First-principles data

surface reaction Al(C₂H₅)(acac)(ads) → Al(C₂H₅)(ads) + acac(ads) on Al/Co-terminated CoAl(110), acac: acetylacetonate; rev-vdW-DF2 (remark: this method missed its lab check; the program warned about an electronic state; the saddle has no imaginary mode on a rigid slab; DFT didn't follow the whole path); activation energy from the adsorbed reactant: 0.79 eV
hydroxylated α-cristobalite SiO₂(101) with 4.9 single silanols per nm², reaction O-AlMe2* + O3 → O-AlMe(CH2-OOOH)* (oxidant's insertion; following O-H* + AlMe3 → O-AlMe2* + CH4; the grafted Al is bonded to one O and one OH of the surface), surface supercell of 1.63 nm²; transition-state theory on r2SCAN+rVV10 (remark: not checked against measurements; a lower path may exist; one determinant describes ozone poorly); base-10 logarithm of the rate constant (s⁻¹) at 300 °C, with the adsorbed state as the initial state: 7.8; base-10 logarithm of the rate constant (s⁻¹) at 400 °C, with the adsorbed state as the initial state: 8.5
gas-phase reaction GaCl2(NiPr2) → GaHCl2 + iPrN=CMe2; r2SCAN-D4//PBE0-D3(BJ) (remark: not checked against measurements); ΔH^‡(298 K), single step: 130.5 kJ/mol
glassy InGaZnO₄, O atom (bonded to 2 Ga and 1 Zn; 3.82 Å from the defect) at interstitial H (charge -1; as H on metal; nearest metals Ga at 1.8 Å, In at 2.0 Å, Ga at 2.9 Å, In at 2.9 Å and In at 3.0 Å); DFT (r2SCAN) (remark: such values missed their lab check; a learned potential made the glass; usually not the lowest form at this charge); ¹⁷O quadrupole coupling constant (C_Q): 4.65 MHz; EFG asymmetry parameter η: 0.55
Ru(0001) (clean surface), full inhibitor layer of pyridine (bound by pyridine → pyridine*), 2.5 molecules per nm² in a 1.57 nm² surface cell; r2SCAN+rVV10; mean C–Ru bond distance between adsorbate and surface: 2.27 angstrom; mean N–Ru bond distance between adsorbate and surface: 2.14 angstrom; mean Bader charge of the largest adsorbed fragment of a molecule: -0.67 e; shift in the slab cell's dipole moment on inhibitor coverage, relative to the uninhibited surface (positive end towards vacuum counted as positive): 1.15 e Å
elementary step NH₂* + O* → NH* + OH* on Mo(321); rev-vdW-DF2; dTS(N-H), breaking bond: 1.52 angstrom; H–O distance in the transition state, forming bond: 1.11 angstrom; ν_imag of the transition state (magnitude, slab frozen): 549 cm-1; net QTAIM charge on the adsorbate in the transition state: -1.56 e; ΔE_ZPE‡ for the forward reaction: -0.14 eV
amorphous In-Ga-Zn-O (In:Ga:Zn = 1:1:2), Zn atom (neighbours O at 1.92, 1.93 and 1.97 Å; nearest metal Zn at 2.61 Å; 1.98 Å from the defect) at an O vacancy (charge +1; the missing O was bonded to 1 In, 1 Ga and 2 Zn; nearest metals Zn at 1.7 Å, Zn at 2.0 Å, In at 2.3 Å, Ga at 2.9 Å and Ga at 3.7 Å); LAK on r2SCAN geometries (remark: not checked against measurements; a learned potential made the glass; the isotropic part lacks core polarization; this form is never the stable one in HSE06); zinc-67 isotropic hyperfine constant: 125 MHz; principal ⁶⁷Zn hyperfine coupling constant of smallest magnitude: 114 MHz; intermediate-magnitude principal value of the ⁶⁷Zn hyperfine tensor: 117 MHz; ⁶⁷Zn hyperfine tensor eigenvalue of greatest magnitude: 145 MHz
cubic boron nitride, complex formed by O replacing N and O replacing N (O_N–O_N), defect charge of 0; DFT (r2SCAN) (remark: such values missed their lab check); N 1s core-electron binding energy shift ΔCEBE referenced to defect-free bulk (initial-state model, mean of 2 atoms at a distance of 2.1 Å from the defect centre): 0.06 eV; N 1s core-electron binding energy shift ΔCEBE referenced to defect-free bulk (initial-state model, mean of 2 atoms at a distance of 3.1 Å from the defect centre): 0.10 eV; N 1s core-electron binding energy shift ΔCEBE referenced to defect-free bulk (initial-state model, mean of 2 atoms at a distance of 3.4 Å from the defect centre): 0.07 eV; initial-state N 1s core-level shift ΔEB with respect to the perfect crystal for the atom at 3.6 Å from the defect centre: 0.08 eV; initial-state N 1s core-level shift ΔEB with respect to the perfect crystal for the atom at 3.8 Å from the defect centre: -0.43 eV
amorphous TiO2 with 4.1 OH per nm², reaction O-H* + MoO2Cl2 → O-MoO2Cl* + HCl at a full inhibitor layer of butylphosphonic acid (bound by BuPO3H2 + OH* → PC4H10O3* + H2O; 3.4 per nm²), less one molecule per cell,, 1.46 nm² cell, gas at 10 Pa; transition-state theory on rev-vdW-DF2//r2SCAN+rVV10 (remark: not checked against measurements; a lower path may exist; an unconfirmed saddle; one patch of a glass that a learned potential made; the reference layer relaxed to a lower form; the separated products may be too high; with estimated vibrations); log10 of the net turnover frequency in s⁻¹ at 250 °C, neglecting competing reactions: -7.6; log10 of the net turnover frequency in s⁻¹ at 400 °C, neglecting competing reactions: -5.4; log10 of the net turnover frequency in s⁻¹ at 550 °C, neglecting competing reactions: -4.2
elemental silicon (Si), complex formed by interstitial O and interstitial F (Oᵢ–Fᵢ), charge -1, Cs symmetry, local vibrational mode: the 2nd highest of 2; HSE06 at r2SCAN's lattice; vibrational wavenumber in the harmonic approximation using a cell with 64 sites and a single k point: 678 cm-1
CHCHCHCHCHC adsorbed on the Co (0001) facet; optB88-vdW//rev-vdW-DF2 (remark: the same calculation in rev-vdW-DF2 missed its lab check); formation energy referenced to gas-phase CH₄ and H₂: 5.97 eV
substitutional O at the Ta site 3.3 Å below the Si-terminated TaSi₂(101̄2) surface, O moves off-site on relaxation; RPBE on rescaled rev-vdW-DF2 geometries (remark: the same calculation in rev-vdW-DF2 missed its lab check on pure metals); E_sub (O from H₂O(g) − H₂(g), Ta to Ta(s)): 3.84 eV; segregation energy E_seg with respect to the same type of site at a depth of 4.2 Å (negative if this site is favoured): -0.48 eV